First-principles data

Q: What does r2SCAN+rVV10 give for MgCuO2 (P4mm, no. 99)?
A: The calculated band gap is 0.00 eV.

Q: What does DFT (PBE) give for AsGaMo$_{6}$ (#200) (remark: doubtful)?
A: The density of states within about 0.2 eV of the Fermi level is 0.470 states/eV per atom.

Task: estimate the DFT (PBE) result for Na$_{2}$NbO$_{6}$Ta (#123) (-4.5% biaxial strain in the (001) plane) (remark: doubtful).
Answer: hole mass (harmonic mean over directions) 1.642 m_e

Task: estimate the DFT (LDA) result for Fe2CoNi (Pmmm).
Answer: magnetic moment 1.14 μB/atom

Task: estimate the PBE+SOC result for AgAl$_{2}$Cu (#99).
Answer: density of states within about 0.2 eV of the Fermi level 0.351 states/eV per atom

Q: What does DFT (PBE) give for SiYb (#63) (remark: doubtful)?
A: The density of states within about 0.2 eV of the Fermi level is 0.390 states/eV per atom and the mean Fermi velocity is 3.837 10⁵ m/s.

Q: What does DFT (PBEsol) give for Cd2SSe (R-3m)?
A: The formation energy is -0.49 eV/atom.

Q: What does MACE-MPA-0 (machine-learned potential) give for MoO$_{9}$W$_{2}$ (#65) (+1.5% uniaxial strain along [001], other dimensions held)?
A: The energy relative to the unstrained cell is 5.281 meV/atom and the uniaxial stress, positive in tension is 7.051 GPa.